DFT results

Within r²SCAN+rVV10, the band of the Si-O stretch of O bonded to In and Si (one mode per cell) at the reacting site after the step O-SiMe3* + InMe3 → O-InMe2* + SiMe4 (earlier: SiMe3(NMe2) binds at O-H and loses NMe2 as HNMe2) on α-cristobalite SiO2(101) with 4.9 single silanols per nm² (1.6 nm² cell) (remark: such values missed their lab check in r2SCAN+rVV10; the product may have lower forms) is found to have a harmonic normal-mode frequency of 1015 1/cm and a harmonic wavenumber after deuteration (H → D) of 1015 1/cm.